Computed values

gaseous WF2(NH2)⁺, triplet, cation of: amidodifluorotungsten / ωB97M-V//ωB97X-D3(BJ) (remark: the singlet is spin-contaminated, so the true gap may differ much; a ground state's spin is unsure) / E_el(S = 0) − E_el(S = 1) -0.02 eV
non-crystalline SiO2 with 4.1 surface OH groups per square nanometer, tricarbonyl(trimethylenemethane)ruthenium adsorbed on a full inhibitor layer of CF3COOH (bound by CF3COOH + OH* → C2O2F3* + H2O; 3.4 per nm²), 1.45 nm² periodic slab model / transition-state theory on HSE06-D3(BJ)//r2SCAN+rVV10 (remark: not checked against measurements; one patch of a glass that a learned potential made; the slab has a lower form; with estimated vibrations) / log10 of the molecular desorption rate constant in s⁻¹ at 150 °C 12.7
otherwise H-terminated Si(001)-2×1, band of the symmetric Ge-H stretch of GeH3 bonded to Ge (2 modes per cell) at the reacting site after the step Ge2H6(g) → GeH3* + GeH3* (at neighbouring atoms of two dimers in one row (bare Ge and bare Ge)), slab model with a cell area of 2.4 nm² / r2SCAN+rVV10 (remark: not checked against measurements; this method's intensities are noisy on Si and Ge, and weak ones by twofold or more; the product may have lower forms) / IR intensity per cell from the dynamic dipole normal to the surface 51 km/mol
non-crystalline Al2O3 with 7.2 surface OH groups per square nanometer, reaction SiMe2(C2H4CF3)(NMe2) → SiMe2(C2H4CF3)* + NMe2* (SiMe2(C2H4CF3)(NMe2) = (dimethylamino)dimethyl(3,3,3-trifluoropropyl)silane), 1.11 nm² periodic slab model / optB88-vdW//r2SCAN+rVV10 (remark: r2SCAN+rVV10 missed its lab check on barriers; crowded by its periodic images; one patch of a glass that a learned potential made; other bonds change too; the slab has a lower form) / activation energy from the adsorbed state 1.54 eV / apparent activation energy relative to the separated reactants -0.04 eV
gaseous CrI, name: chromium monoiodide / CCSD(T)//ωB97X-D3(BJ) (remark: not checked against measurements; probably a little low, as the bonds to iodine come out too short) / electron affinity at the fixed neutral geometry 1.25 eV
O_i in the asymmetric Σ23 (40.5°) (5 -14 3)/(-5 -13 6) GB, bcc Mo, rank 54 among 86 sites, lowest MLIP energy first, solute density 0.66 nm⁻² / DFT-PBEsol (remark: not checked against measurements) / binding energy relative to the solute's most stable bulk Mo site, negative when bound -1.26 eV
Ge (space group Fd-3m), B on Ge's site at the extrinsic stacking fault on (111), charge -1 / PBEsol on rescaled r2SCAN geometries (VASP) (remark: not checked against measurements) / segregation energy at the site closest to the fault plane (negative = bound) 0.021 eV / ΔE_seg (most favorable site near the fault, negative = segregation favored) 0.017 eV
Ir(CH2CHCH2)* + H* -> Ir* + CH3CHCH2* on iridium(211) / rev-vdW-DF2 (remark: this method missed its lab check; only an estimate, as no saddle converged) / transition-state energy relative to the separately adsorbed reactants 0.97 eV
Ru(dmbd)(CO)3 adsorbed on Ru(0001) precovered with 7.5 O per nm², 1.59 nm² cell, dmbd: 2,3-dimethylbutadiene / rev-vdW-DF2 (remark: an adsorbed state may be short-lived) / q_Bader(ads) -0.61 e / adsorption-induced work function change -0.62 eV / maximum harmonic vibrational wavenumber of the adsorbate 3139 1/cm
hexagonal tantalum nitride (space group P-6m2), He_i diffusion, at 1 bar He, parallel to [001] (fastest direction), dilute-solution model ignoring compound formation / PBEsol + harmonic transition-state theory on rescaled r2SCAN geometries and vibrations (remark: not checked against measurements) / common logarithm of the permeability coefficient in atoms per metre per second at 100 °C -65.3 / common logarithm of the permeability coefficient in atoms per metre per second at 400 °C -29.1 / common logarithm of the permeability coefficient in atoms per metre per second at 800 °C -12.3
hydrogen interstitial (H_i) in low-density amorphous InGaZnO4, density 5.24 g/cc, Fermi level at the conduction band edge, relative to ½H2 / HSE06 (relaxed in HSE06) (remark: a learned potential made the glass; not checked against measurements) / std. dev. over samples of E_f at the most stable site, charge +1 0.16 eV / SD over samples of E_f at the most stable site (q = -1, hydride only at q = -1) 0.23 eV
outward H diffusion at Pt(111), the most weakly bound atom of an adsorbed layer of 14.8 H atoms/nm² (7 per cell), with the others left on the surface, from its most stable site up to 2.15 Å deep to that on the surface, no tunneling / r2SCAN+rVV10 + harmonic transition-state theory on rescaled rev-vdW-DF2 geometries and vibrations (remark: not checked against measurements) / log10 k (k in s⁻¹) at 200 °C 9.8 / log10 k (k in s⁻¹) at 300 °C 10.3 / log10 k (k in s⁻¹) at 400 °C 10.7